## In-Ga-Zn oxide (amorphous, 2:3:1 metal atomic ratio), nearest metal to an H on metal at an O vacancy holding two H (charge 0)
LAK on r2SCAN geometries results
remark: such values missed their lab check, which had only other elements; a learned potential made the glass; some sites include a lasting rearrangement of the glass
absolute value of C_Q(¹¹⁵In), averaged over 5 In-occupied sites: 233 MHz
smallest absolute ¹¹⁵In quadrupole coupling constant C_Q among 5 sites where the atom is In: 134 MHz
maximum magnitude of the ¹¹⁵In quadrupolar coupling constant C_Q over 5 In sites: 300 MHz
variability (1 SD) in the magnitude of the ¹¹⁵In QCC (C_Q) across 5 In-occupied sites: 64 MHz

## Ge–H bond scission by NH2O⁻(aq) in the GeH(GeH3)2-H cluster model of germanium, with 3 extra explicit water molecules and 1 M etchant, via an associative route
PBE0-D3(BJ)/SMD//B3LYP-D4 results
remark: this method missed its lab check; the change with temperature is unreliable; ωB97M-V's barriers for Ge and SiGe are far above those from measured etch rates
common logarithm of the transition-state theory (TST) rate per bond per second in 1 molar etchant at 80 °C: -5.9

## diamond cubic elemental silicon, substitutional Au complexed with substitutional Se, charge +1, spin 1, about C3v symmetry, nucleus: Si with 3 Si at 2.33 to 2.34 Å and 1 Au at 2.40 Å, 2.4 Å from the atom with the most spin, mean of 3 alike
r2SCAN on HSE06 geometries results
remark: the ground state is unsure
∫(ρ↑ − ρ↓) dV over the atom's Voronoi cell: 0.249 electrons

## clean TiC(100), ordered monolayer of the thiol C12H26S (R-SH → RS* + ½ H2, R = dodecyl), grafting density 4.29 molecules/nm², 2 per simulation cell
rev-vdW-DF2 results
remark: not checked against measurements
monolayer formation energy per molecule from the uncoated substrate and the vapor (negative values favorable): -1.65 eV
monolayer formation energy per unit area from the uncoated surface and the gas (negative if favourable): -7.1 eV/nm²
work function of the bare surface: 4.71 eV

## H-decorated V_O near the interface between SiO2 and the polar GaN surfaces, 1.4 Å into amorphous SiO2 from interface 2 (N face, (000-1), of GaN)
TASK results
remark: one site in one model; shallow levels aren't counted; the passivant doesn't stay bonded at the defect; a nearby site is lower; a lower state of another sort isn't counted; includes a wider rearrangement of the stack
thermodynamically stable charge state for EF at the GaN valence band maximum: 3 e
q (EF at GaN CBM): 1 e

## bare Pt(111), O atom (bonded to H, and to 2 Pt of the surface) of intact adsorbed OH, coverage 0.94 per nm²
r2SCAN ΔSCF on r2SCAN+rVV10 geometries results
remark: not checked against measurements
XPS chemical shift of O 1s vs. O bonded to 2 H in H2O(g) (adsorbate-free surface work function added): -3.71 eV
initial-state O 1s binding energy shift (vs. O bound to 2 H in gaseous H2O, work function of the adsorbate-free surface added): 2.09 eV
final-state (FS) term of the O 1s CLS (ref. O bound to 2 H in H2O gas, adsorbate-free surface WF added): -5.80 eV

## In-Ga-Zn oxide (amorphous, 1:3:6 metal atomic ratio), O atom (bonded to 1 Ga and 2 Zn; to 1 Ga and 3 Zn without the defect; 1.68 Å from the defect) at interstitial H (charge +1; as a hydroxyl; nearest metals Zn at 2.5 Å, Ga at 2.7 Å, In at 2.8 Å, Zn at 3.0 Å and Zn at 3.1 Å)
r²SCAN results
remark: such values missed their lab check; a learned potential made the glass
nuclear quadrupole coupling constant C_Q of ¹⁷O: -2.84 MHz
ηQ: 0.68

## cubic SrTiO3 (Pm-3m), Rh on Ti's site
r2SCAN with HSE06 band edges results
remark: less sure for a partly filled d or f shell; the host's gap is unsure
(2+/+) CTL above the VBM: 0.90 eV
(2+/+) CTL below the CBM: 2.43 eV
(+/0) CTL above the VBM: 1.19 eV
donor ionization energy (+/0): 2.14 eV
acceptor ionization energy (0/-): 1.44 eV
(0/-) CTL below the CBM: 1.89 eV

## cubic diamond (carbon), C self-interstitial complexed with interstitial H, spin-polarized, total moment 1 μB at charge state 0 and 0 μB at charge state -1
r²SCAN results
remark: this method missed its lab check
acceptor ionization energy (0/-): 3.70 eV
(0/-) CTL below the CBM: 0.66 eV

## amorphous In-Zn mixed oxide with a molar In-to-Zn ratio of 2:1, O atom (bonded to 3 In and 1 Zn; 3.47 Å from the defect) at an O vacancy (charge +2; the missing O was bonded to 2 In and 1 Zn; nearest metals Zn at 1.5 Å, In at 2.1 Å, Zn at 2.7 Å, In at 2.9 Å and Zn at 3.1 Å)
r²SCAN results
remark: not checked against measurements; a learned potential made the glass; without the cell's charged background, about 0.2 eV higher per unit of positive charge; with the core hole its sign may differ
O 1s binding energy shift in the initial-state approximation, relative to the O mean in the pristine film: 0.07 eV
O 1s binding energy shift without final-state effects, relative to the same atom in the absence of the defect: -0.25 eV

## TiF3-NHTi(OH)3 + OH⁻ reaction in water (Ti–N cleavage, cluster model of an oxidized Ti nitride surface), explicit solvation by 3 extra waters, 1 molar etchant, hydrolytic mechanism
ωB97M-V/SMD//B3LYP-D4 results
remark: this method missed its lab check; rough, as its top isn't a saddle; the metal has fewer neighbors than in many solids, so may react far more easily than its film; the metal may hold too few waters; ωB97M-V's barriers on metals are below measured ones; forms with a further bridge, which can be much lower, were left out
gas-phase electronic contribution to ΔG‡ at 25 °C: -46.0 kJ/mol
continuum solvation correction ΔΔG_solv to the free-energy barrier at 25 °C: 79.7 kJ/mol
zero-point correction to the Gibbs free energy barrier at 25 °C: -5.0 kJ/mol
thermal enthalpy contribution to the Gibbs free energy of activation at 25 °C: -0.4 kJ/mol
−TΔS contribution to ΔG‡ at 25 °C: -1.6 kJ/mol

## alpha-quartz SiO2 (P3221), Ge on Si's site next to Zr on Si's site, net spin 0 μB at charge 0 and 1 μB at charge -1
HISS results
remark: the same atoms are lower as another defect; the pair isn't bound at some charges; one vibration describes it poorly; from an extrapolated curve; such values missed their lab check
Huang–Rhys S of the final charge state -1 after a vertical transition at the geometry of charge state 0: 140

## magnesia (MgO) (Fm-3m), Nb atom occupying a Mg lattice site, charge +1, spin 1, about D4h symmetry, nucleus: O with 6 Mg at 2.08 to 2.11 Å, 4.7 Å from the atom with the most spin, mean of 8 alike
r2SCAN on HSE06 geometries results
CQ(¹⁷O): -0.05 MHz
∫(ρ↑ − ρ↓) dV over the atom's Voronoi cell: 0.001 electrons

## ZnF2 (110) surface, reaction Zn* + 2 F* + 2 CF3COOH(g) → Zn vacancy + Zn(CF3COO)2(g) + 2 HF(g) at a top Zn atom (originally bonded to 5 F), A = 1.65 nm² per surface cell
ωB97M-V//r2SCAN+rVV10 results
remark: r2SCAN+rVV10 missed its lab check on which materials etch
overall reaction energy per removed atom: 3.38 eV

## polar orthorhombic (Pca21) HfO2 with La on 6.25% of the cation sites and H on 3.12% of the anion sites, stress-free, one quasi-random Hf30La2O62H2 cell, lowest unconstrained path found for polarization reversal in 32 formula units
LDA results
remark: not checked against measurements
ΔEsw (switching barrier): 38.9 meV per formula unit

## IrSi (Pnma), P migration by the interstitial mechanism, at rest P takes a site of Si and pushes that atom out, in the slowest direction, along [001]
RPBE + harmonic transition-state theory on rescaled r2SCAN geometries and vibrations results
remark: not checked against measurements; the lowest interstitial has a host atom off its site, which may take a high barrier to reach; in the undisturbed crystal it would dissolve less, bind to vacancies more strongly and perhaps move faster; one saddle of the network is mostly a move of host atoms, with an assumed prefactor; one hop wasn't confirmed by a DFT saddle, so a barrier may be higher; most of the impurity would be trapped at vacancies, so a measured diffusivity would be lower
base-10 logarithm of the diffusivity D (m²/s) at 100 °C: -26.7
base-10 logarithm of the diffusivity D (m²/s) at 400 °C: -17.7
base-10 logarithm of the diffusivity D (m²/s) at 800 °C: -13.7
Arrhenius activation energy Ea of diffusion at 400 °C: 1.47 eV
log₁₀ of the diffusivity prefactor in m²/s at 400 °C: -6.7

## amorphous Si3N4 surface terminated with 4.3 NH2 and 4.3 NH groups per nm², band of the symmetric N-H stretch of hydrogen-bonded NH2 bonded to Si (mixed with the antisymmetric N-H stretch of weakly hydrogen-bonded NH2 bonded to Si; one mode per cell) at the reacting site before the step N-H* + HfCl4 → N-HfCl3* + HCl, A_cell = 1.2 nm²
rev-vdW-DF2 results
remark: such values missed their lab check in r2SCAN+rVV10; one small patch, and a learned potential made the glass
wave number (harmonic): 3411 cm^-1

## an N dangling bond (backed by two Si) near the interface of Si3N4 on Si(001), 1.6 Å into the amorphous Si3N4 from interface 1, total charge 0, reaction: N-H → bare N + H in a nearby bond
RPBE + transition-state theory with a kT/h prefactor results
remark: one path at one site in one model; the bonds that change differ from those named; not checked against measurements
log10(kf/s⁻¹) with zero-point energy correction at 125 °C: -11.7
log10(kf/s⁻¹) with zero-point energy correction at 400 °C: -1.4

## titanium disilicide (TiSi2) (Fddd), unsupported Ø 1.28 nm nanowire with [001] axial orientation, made, a shortest and c longest, Ti26Si52 per period, 78 atoms in total
PBEsol on rescaled r2SCAN geometries results
remark: not checked against measurements; partly reconstructed from the ideal cut
energy per atom relative to the bulk crystal at 0 K: 0.601 eV atom⁻¹
excess energy per unit nominal surface area at 0 K: 2.22 J/m²

## anatase titania (I41/amd), Mn atom occupying a Ti lattice site, spin-polarized, total moment 2 μB at charge state +1 and 3 μB at charge state 0
HSE06 results
remark: the same atoms are lower as another defect; the spin is unsure; may be a broken-symmetry spin state; such values missed their lab check
effective phonon energy ħΩ in charge state +1, along the +1/0 configuration coordinate: 38 meV
reorganisation energy λ for q = 0, starting at the q = +1 equilibrium geometry: 1.36 eV
Huang–Rhys S of the final charge state 0 after a vertical transition at the geometry of charge state +1: 26
effective phonon energy ħΩ in charge state 0, along the +1/0 configuration coordinate: 47 meV
spectral width of the emission at T = 0 K (e⁻ capture, initial q = +1): 0.59 eV

## indium gallium zinc oxide (InGaZnO4) (P2/m), W atom occupying a Ga lattice site, Ga and Zn ordered in rows, charge +2, spin 1/2, about Cs symmetry, nucleus: Ga with 5 O at 1.85 to 2.14 Å, 3.4 Å from the atom with the most spin, mean of 2 alike
r2SCAN on HSE06 geometries results
remark: sensitive to the k-mesh; the isotropic part lacks core polarization; in a test radical the isotropic part was over 25% off the all-electron value
⁶⁹Ga isotropic hyperfine coupling: 30.2 MHz
axial hyperfine coupling constant b of ⁶⁹Ga (with A∥ = a + 2b): 0.91 MHz

## ordered Ga0.875Al0.125As (F-43m), interstitial Ru, chemically ordered alloy
r2SCAN with HSE06 band edges results
remark: a lower state may be missing
lowest stable charge state q: 0.00 e

## near-interfacial germanium vacancy in a SiO2/Si0.5Ge0.5 heterostructure ((001) orientation, Si0.5Ge0.5 strained to match Si), depth in Si0.5Ge0.5 = 9.1 Å relative to interface 2, first-shell neighbours 2×Ge, 2×Si
TASK results
remark: one site in one model; a nearby site is lower; a lower state of another sort isn't counted; not converged with the cell's size; the same calculation in HSE06 missed its lab check
effective correlation energy U (negative for negative-U behavior), charge state -1: 0.28 eV
effective correlation energy U (negative for negative-U behavior), charge state -2: 0.80 eV
effective correlation energy U (negative for negative-U behavior), charge state -3: 0.19 eV

## a free-standing (001) film of 8 cation layers cut from tetragonal (P42/nmc) Hf0.5Zr0.5O2, indexed on a 3.6 × 3.6 × 5.2 Å cell, Hf and Zr in alternate planes, with 2 H2O taken up on each face per 26 Å² cell
r2SCAN+rVV10 results
remark: not checked against measurements; it may have no barrier to the lower form; sensitive to the arrangement of H; only metastable
absolute vacuum-level difference between the two surfaces: 0.82 eV
change in ionization potential relative to the bare film (from the bulk VBM, averaged over both surfaces): -2.43 eV

## In-Ga-Zn oxide (amorphous, 1:2:1 metal atomic ratio), Zn atom (bonded to 4 O; 3.97 Å from the defect) at an O vacancy (charge 0; the missing O was bonded to 2 Ga and 1 Zn; nearest metals Zn at 1.6 Å, Ga at 1.7 Å, Ga at 2.3 Å, Ga at 2.8 Å and Zn at 3.7 Å)
LAK on r2SCAN geometries results
remark: such values missed their lab check; a learned potential made the glass
⁶⁷Zn NQCC (C_Q): 19.7 MHz

## gaseous GaCl2(OMe), name: dichloro(methoxo)gallium
G0W0@ωB97X-D3(BJ)//ωB97X-D3(BJ) results
remark: not checked against measurements
IE of occupied level 2, numbered from the top with degenerate levels merged: 11.6 eV
IE of occupied level 3, numbered from the top with degenerate levels merged: 12.1 eV
IE of occupied level 4, numbered from the top with degenerate levels merged: 12.5 eV
IE of occupied level 5, numbered from the top with degenerate levels merged: 12.8 eV
IE of occupied level 6, numbered from the top with degenerate levels merged: 13.4 eV
IE of occupied level 7, numbered from the top with degenerate levels merged: 14.9 eV

## MoOCl4 adsorbate on Si-terminated Mo3Si(110) bearing 7.4 Cl atoms nm⁻², lateral cell area: 1.35 nm²
rev-vdW-DF2 results
remark: the layer rearranges into a higher form than its reference, and a lower one may exist
closest Cl(ads)–Mo(surf) contact: 2.50 Å
closest Cl(ads)–Si(surf) contact: 2.31 Å
longest Mo-Cl bond length in the adsorbate: 2.45 Å
adsorbate Mo–O bond length: 1.66 Å

## 2H-aluminium nitride, Hf atom occupying an Al lattice site complexed with a Hf atom occupying an Al lattice site, charge 0, spin 1, about Cs symmetry, nucleus: Al with 4 N at 1.80 to 1.90 Å, 3.28 Å from the atom with the most spin
PBEsol on HSE06 geometries results
remark: the ground state is unsure; the isotropic part lacks core polarization
a_iso(²⁷Al): 37.2 MHz
²⁷Al anisotropic hyperfine constant b (A∥ = a + 2b): 1.93 MHz

## monoclinic zirconium oxide (P21/c), F atom occupying an O lattice site complexed with a Sc atom occupying a Zr lattice site, charge +1, spin 1/2, on the O site with 3 Zr at a mean 2.09 Å, about C1 symmetry, nucleus: Zr with 7 O at 2.04 to 2.26 Å, 2.26 Å from the atom with the most spin
DD-PBE0 on HSE06 geometries results
remark: the isotropic part is numerically unsure by about 3 MHz; the isotropic part lacks core polarization
a_iso(⁹¹Zr): 7.91 MHz

## PtAl2 (Fm-3m), dissolved Cr, rich limits set by the pure elements or spontaneous vacancies, ignoring other compounds
r²SCAN results
remark: this method missed its lab check
activation energy for Al-vacancy-mediated diffusion at equilibrium under Pt-rich conditions, referenced to the most stable site: 2.05 eV
Al-rich equilibrium activation enthalpy of diffusion via V_Al, with its most stable site as the zero of energy: 3.77 eV

## monoclinic hafnium dioxide (P21/c), Mg atom occupying a Hf lattice site complexed with a vacancy on the O sublattice, O site surrounded by 3 Hf atoms averaging 2.08 Å away, m_tot(q = +2) = 0 μB, m_tot(q = +1) = 1 μB
DD-r2SCAN results
remark: one charge is never the lowest (negative U); one vibration describes it poorly; from an extrapolated curve; such values missed their lab check
Huang–Rhys S of the final charge state +2 after a vertical transition at the geometry of charge state +1: 37

## extra Pt atom on the surface of free-standing pentagonal monolayer PdSe2
dielectric-dependent range-separated hybrid r2SCAN results
favoured charge state q for EF in the middle of the gap: 0.00 e
highest stable charge state: 1 e
minimum stable defect charge q_min: -1 e